HISS gives PtAu (Pmmn) a computed band gap of 0.00 eV. Experimentally, Au0.5Pt0.5 (alloy) has a band gap of 0 eV (metallic, no gap).
LDA predicts that K3Cu3Sb2 (R-3m) (remark: without LO-TO splitting) has a highest zone-center phonon of 264 cm-1.